Calculated properties

Task: estimate the HSE06 ΔSCF result for an N atom (bonded to 3 Si at 1.73 to 1.75 Å; 4.4 Å from the defect's centre; 1.0 Å into the 4H-SiC from the interface) at interstitial H (charge -1; 2.4 Å into the amorphous SiO2 from the interface) in a stack of nitrided SiO2 film on a 4H-SiC(11-20) substrate (remark: atoms' shifts narrowly missed their lab check; one small model of the interface).
Answer: N 1s core-level shift relative to the same atom in the defect-free structure -0.51 eV

Task: estimate the hybrid DFT (HSE06) result for the Si-vacancy pair (Si_Zr–Vac_O) in monoclinic zirconium(IV) oxide in P2_1/c (charge +1, spin 1/2, on the O site with 3 Zr at a mean 2.09 Å, about C1 symmetry, nucleus: Zr with 6 O at 2.04 to 2.35 Å, 3.82 Å from the atom with the most spin) (remark: not checked against measurements; this charge is never the stable one).
Answer: quadrupole interaction constant eQV_zz/h for zirconium-91 -59.8 MHz and nuclear quadrupole coupling asymmetry η 0.33

Task: estimate the DFT (r2SCAN) result for an In atom (bonded to 5 O; to 6 O without the defect; 2.80 Å from the defect) at an O vacancy (charge 0; the missing O was bonded to 3 In; nearest metals In at 1.5 Å, In at 1.9 Å, In at 2.7 Å, In at 2.8 Å and Zn at 2.9 Å) in a-InZnO (In:Zn = 5:1) (remark: such values missed their lab check, which had only other elements; a learned potential made the glass).
Answer: ¹¹⁵In nuclear quadrupole coupling constant (C_Q) -220 MHz and asymmetry parameter of the nuclear quadrupole interaction 0.52

Q: What does DD-RSH-CAM give for substitutional vanadium on the Al site in ordered In0.75Al0.25As in P-43m (an ordered alloy) (remark: spin-orbit coupling matters here, and is left out; less sure for a partly filled d or f shell; this method missed its lab check)?
A: The ε(0/1−) − Ev is 1.02 eV and the Ec − ε(0/1−) is 0.13 eV.

Task: estimate the HSE06 (partly with r²SCAN force constants) + T-matrix and Boltzmann transport result for an interstitial Pt atom in cubic gallium monoarsenide (neutral, 1e20 defects/cm³) (remark: the same calculation in r2SCAN missed its lab check; rough, as an atom is too loosely held to be harmonic).
Answer: κL (300 K, massless defect, IFC perturbation only) 18.6 W/mK

Q: What does r²SCAN on r²SCAN+rVV10 geometries give for a C atom (in C4H8O; bonded to 3 H and C) of reacted butanal (turned into C4H9O2 (with OH from the slab, on Ti)) on hydroxylated anatase TiO2(001) slab with 4.7 terminally bound OH per nm² of surface (coverage 0.78 per nm²) (remark: the real surface's full reconstruction is left out; other products may be lower)?
A: The net Bader charge of the carbon atom in the ground state is 0.02 e, the Bader charge of C with the core hole (hole charge included) is -1.10 e and the Bader electrons gained by the adsorbate upon core-hole creation (overestimates the charge transfer) is 0.10.

Task: estimate the DFT (r2SCAN) result for an O atom (of a hydroxyl; neighbours Ga at 1.91 Å (which has 4 O), In at 2.23 Å (6 O); H at 0.995 Å; 1.0 Å from the defect) at interstitial H (charge -1; as a hydroxyl; nearest metals Ga at 2.3 Å, In at 2.7 Å, In at 2.8 Å, In at 2.9 Å and In at 3.1 Å) in a-InGaO (In:Ga = 3:1) (remark: such values missed their lab check; a learned potential made the glass; metals trap two of the electrons, and in HSE06 such forms are almost never as stable as charge +1; includes a lasting rearrangement of the glass; the sign means little, as η is near 1).
Answer: ¹⁷O NMR quadrupolar coupling parameter C_Q -3.32 MHz and asymmetry parameter of the nuclear quadrupole interaction 0.93

Task: estimate the r²SCAN+rVV10 result for one Ne atom in amorphous GeS2 (at one cell's lowest site, centred 3.22 Å from the nearest atom of the undisturbed glass, closest contact Ne to S 3.23 Å, at rest) (remark: a learned potential made the glass; a lower site may be missing).
Answer: Bader charge on Ne -0.02 e, maximum displacement d_max of any glass atom 0.02 Å and glass strain energy 0.00 eV